{"compound": "silicon (001) (clean, 2x1 reconstruction)", "system": "band of the scissor of PH2 bonded to Si (one mode per cell) at the reacting site after the step PH3(g) → PH2* + H* (at the two atoms of one dimer (bare Si and bare Ge)), cell area 2.4 nm²", "method": "r²SCAN+rVV10", "remark": "the product may have lower forms", "vibrational frequency in the harmonic approximation [1/cm]": 1072, "harmonic band position after H → D exchange [1/cm]": 769}
{"compound": "amorphous SiO2 with 4.1 OH per nm²", "system": "band of the Si-O stretch of OH bonded to Si (mixed with the motion of the slab's own bonds; the lower in wavenumber of 2 such; one mode per cell) at the reacting site after the step O-H* + SiMe2(NMe2)2 → O-SiMe(NMe2)2* + CH4, 1.5 nm² cell", "method": "rev-vdW-DF2", "remark": "such values missed their lab check in r2SCAN+rVV10; one small patch, and a learned potential made the glass; the product may have lower forms", "vibrational frequency in the harmonic approximation [1/cm]": 902}
{"compound": "NH2/NH-terminated β-Si3N4(0001) (6.0 NH2 nm⁻², 6.0 NH nm⁻²)", "system": "band of the rock of CH3 bonded to C (mixed with the rock of CH2 bonded to C and N; the 3rd highest in wavenumber of 3 such; 2 modes per cell) at the reacting site after the step N-H* + Hf(NEtMe)4 → N-Hf(NEtMe)3* + HNEtMe, cell area 1.5 nm²", "method": "DFT-PBEsol", "remark": "such values missed their lab check in r2SCAN+rVV10; the product may have lower forms", "ω_harm (intensity-weighted mean) [1/cm]": 758}